DFT results

compound  space group  system  functional  remark  result  experiment
In₃PAsSb(100) slab  Imm2  8.9 Å thick film  HSEsol  -  electron affinity 3.90 eV  -
InGa3TeSe3  P3m1  Sn substituting for In, 1 in 4  PBE+D3(BJ)  -  theoretical gap between filled and empty levels 0.000 eV  -
LaBiPb₂  P4/mmm  -  DFT-LDA  -  bulk modulus 59 GPa  -
zinc-blende GaAs  F-43m  (110) surface, 10.2 Å film  optB88-vdW  doubtful: it includes the strain energy of another functional's geometry  surface energy 0.72 J/m²  surface energy 0.87 J/m² ((110) face, fracture energy, fracture experiments)
CsAlO2  Fd-3m  neutral Al vacancy, 32-atom cell  GGA-PBEsol  -  net spin moment of the cell 3 μB; largest spin moment on one atom 0.662 μB  -
Sc₃InO₆  Pc  -  r2SCAN meta-GGA  -  mean electron effective mass 0.61 electron masses  -
w-boron nitride  -  neutral hydrogen interstitial, +2.4% biaxial strain in the (0001) plane, 48-atom supercell  GGA-PBE  doubtful  largest spin moment on one atom 0.354 μB  -
ScAlAs₂  R-3m  sulfur on the arsenic site, doped with 25% sulfur  optB86b-vdW  -  density of states within about 0.4 eV of the Fermi level 0.378 states/eV per atom  -
Ba₃B₆Ge₂O₁₆  P-1  -  MACE-MPA-0 (machine-learned potential)  -  formation energy -2.65 eV per atom  -
NbRu2Al  Fm-3m  (110) surface, 8.7 Å film  GGA-PBE  -  density of states within about 0.2 eV of the Fermi level 0.589 states/eV per atom  -
SnHfO₄(110) slab  I4₁md  9.7 Å thick film  PBE0@PBE  -  theoretical band gap 4.86 eV  -
SrB₄S₇  Pmn2₁  -  GGA-PBE  -  theoretical widest gap near the Fermi level 2.730 eV; theoretical gap between filled and empty levels 2.730 eV  -